Computed values

Within PBEsol on r2SCAN+rVV10 geometries, a free-standing rutile (P42/mnm) TiO2(100) slab with 6 cation layers ((2×2) surface cell of 54 Å², 3 NH3 adsorbed per side) (remark: not checked against measurements; these methods wrongly put other TiO2 phases below rutile) is found to have an energy relative to the bulk rutile (P42/mnm) phase and free NH3 at 0 K of -15.7 meV per cation.